DFT results

We ran hybrid DFT (HSE06) on tetragonal In2Sc2Zr in I4/mmm, tetragonal and found that its near-Fermi-level density of states (DOS, window half-width ≈ 0.2 eV) is 0.908 states/eV per atom.
When tetragonal VGe2 in I4/mmm, tetragonal is calculated with DFT (PBEsol), the near-Fermi-level density of states (DOS, window half-width ≈ 0.2 eV) is 0.425 states/eV per atom, the average Fermi velocity is 4.850 10⁵ m/s, the Drude ħω_p (rms average over x, y and z) is 4.586 eV, the basal-plane Drude plasma energy ħω_p is 4.915 eV, the Drude plasma frequency for light polarized along c is 3.845 eV and the direction-averaged ρλ is 12.85 10⁻¹⁶ Ω m².